Computed values

Crystal; Method; Calculated direct band gap [eV]; Calculated band gap with SOC [eV]
double perovskite Cs2AgScBr6; HSE06; 4.30; 4.05